Simulation summary

* Cu4CdZnSn2S8 (P-42m), under biaxial strain of -1% in the (001) plane: GGA-PBEsol lattice constant a 5.397 Å, lattice constant c 10.96 Å, density 4.815 g/cm³, mean distance to the nearest neighbour 2.312 Å, shortest distance from Sn to its first shell of neighbours 2.440 Å, longest distance from Sn to its first shell of neighbours 2.443 Å